Computed values

monoclinic HfO2 (P21/c), C on O's site next to Sr on Hf's site, charge -1, at a 3-fold site of O, C1 symmetry; r2SCAN; length of the defect's C-O bond 1.478 Å; net μ_spin 1 μ_B
α-cristobalite SiO2(101) slab with single (Q3) silanols at a coverage of 4.9 nm⁻², C atom (in a molecule with no bond to the surface; bonded to O and 2 C) of intact adsorbed acetone, surface coverage 0.61 nm⁻²; r²SCAN+rVV10; bond distance R(C–O) 1.23 Å; d(C–C) 1.49 Å; z − z(top heavy atom of the adsorbate-free surface) 1.3 Å